- amorphous InGaZnO4, Zn atom (bonded to 4 O at 1.94 to 2.06 Å), defect-free, quenched sample 4: r2SCAN meta-GGA (remark: such values missed their lab check; a learned potential made the glass) ⁶⁷Zn quadrupolar coupling constant C_Q 19.1 MHz, electric-field-gradient (EFG) asymmetry η 0.53